DFT results

H2 on hydroxylated α-quartz SiO2(0001) with 9.7 geminal (Q2) silanols per nm², associative (non-dissociative) adsorption at 0.70 nm⁻²; HSE06-D3//r2SCAN+rVV10 (remark: the same calculation in r2SCAN+rVV10 missed its lab check); E_slab+ads − E_slab − E_ads,free: -0.08 eV